Q: What does rev-vdW-DF2//r2SCAN+rVV10 give for the reaction AlMe3 → AlMe2* + Me* (AlMe3 = trimethylaluminium) at a full inhibitor layer of butanethiol (bound by BuSH → C4H9* + S* + ½ H2; 2.7 per nm²), less one molecule per cell, on bare tungsten(110) (cell footprint 1.48 nm²) (remark: not checked against measurements)?
A: The reaction energy (from the separated reactants to the adsorbed products) is -1.95 eV.

Task: estimate the optB88-vdW//r2SCAN+rVV10 result for the reaction Mo(CO)6 → Mo(CO)5* + CO at a full inhibitor layer of ethanol (bound by EtOH + OH* → C2H5O* + H2O; 5.4 per nm²), less one molecule per cell, on amorphous Al2O3 with 7.2 OH per nm² (1.11 nm² cell) (remark: not checked against measurements; one patch of a glass that a learned potential made; the separated products may be too high; the slab has a lower form).
Answer: reaction energy (from the separated reactants to the separated products) 1.92 eV

Task: estimate the rev-vdW-DF2//r2SCAN+rVV10 result for the reaction [Cl]* + Ru(EtCp)2 → EtCp* + [Cl]Ru(EtCp) (Ru(EtCp)2 = bis(ethylcyclopentadienyl)ruthenium) at a full inhibitor layer of chlorotrimethylsilane (bound by SiMe3Cl → SiC3H9* + Cl*; 2.2 per nm²) on clean TiN(100) surface (cell footprint 1.78 nm²) (remark: not checked against measurements; the reference layer relaxed to a lower form).
Answer: reaction energy (from the separated reactants to the separated products) 3.87 eV

Q: What does r2SCAN+rVV10//rev-vdW-DF2 give for the reaction Al(acac)Cl* → AlCl* + acac* on Al-terminated θ-CuAl2(001) (acac: acetylacetonate) (remark: this method puts whole depositions too far uphill; the surface itself rearranges)?
A: The reaction energy (each species adsorbed separately) is 0.74 eV.

Q: What does rev-vdW-DF2 give for the elementary step CH$_{3}$C(CH$_{2}$)CH$_{2}$* → CH$_{3}$C(CH)CH$_{2}$* + H* at the Al/Sc-terminated (111) surface of Al$_{3}$Sc (remark: not checked against measurements)?
A: The reaction energy (each species adsorbed separately) is -0.27 eV.

Q: What does PBE0-D3(BJ) on r2SCAN+rVV10 geometries give for the reaction Si-CH3 + HF → Si-F + CH4 of one molecule with one Si-CH3 bond in a-SiCN:H with 39 at.% H (modeled as Si$_{36}$N$_{22}$C$_{28}$H$_{54}$) (for one representative 1.87 Å Si–C bond, attacked Si coordinated by 2 N and 2 C, leaving C by 3 H and 1 Si, at 107°, 111° and 115° to the breaking bond) (remark: the same calculation in r2SCAN+rVV10 missed its lab check on reaction energies; the glass is a bond-switching model)?
A: The reaction energy (from the free gas and the empty glass, with the by-product removed to the gas, negative if favourable) is -1.53 eV.

Q: What does r2SCAN+rVV10//rev-vdW-DF2 give for the Si(CH$_{3}$)$_{3}$(OH)* fragmentation step giving Si(CH$_{3}$)$_{2}$(OH)* + CH$_{3}$* on an Ru(0001) slab (remark: not checked against measurements)?
A: The reaction energy (each species adsorbed separately) is -1.04 eV.

Q: What does optB88-vdW//rev-vdW-DF2 give for dissociation of adsorbed cyclo[C(CH$_{3}$)N(CH$_{3}$)SiHN(CH$_{3}$)] into cyclo[C(CH$_{3}$)N(CH$_{3}$)SiN(CH$_{3}$)]* and H* on Co(0001) (remark: not checked against measurements)?
A: The reaction energy (each species adsorbed separately) is -0.14 eV.

Task: estimate the RPBE//rev-vdW-DF2 result for the reaction Si2Cl6* → 2 SiCl3* on Si-terminated TiSi(210) (axes b < c < a) (remark: not checked against measurements).
Answer: reaction energy (each species adsorbed separately) -1.80 eV

Q: What does r2SCAN+rVV10//rev-vdW-DF2 give for the reaction Rh(Me-amd)(CO)2* → Rh(Me-amd)(CO)* + CO* on Si-terminated MnP-type RhSi(011) (axes b < a < c) (Me-amd: N,N'-dimethylacetamidinate) (remark: this method puts whole depositions too far uphill)?
A: The reaction energy (each species adsorbed separately) is -0.09 eV.

Q: What does rev-vdW-DF2 give for the dissociation of adsorbed CH$_{3}$C(O)CC(CH$_{3}$)O into adsorbed CH$_{3}$CCC(CH$_{3}$)O and O on Mo(110) (remark: not checked against measurements)?
A: The reaction energy (each species adsorbed separately) is -1.70 eV.

Q: What does optB88-vdW//rev-vdW-DF2 give for the reaction BHOC(CF3)(CHC(CF3)(O))* → BOC(CF3)(CHC(CF3)(O))* + H* on Ir(111) (remark: not checked against measurements)?
A: The reaction energy (each species adsorbed separately) is -0.45 eV.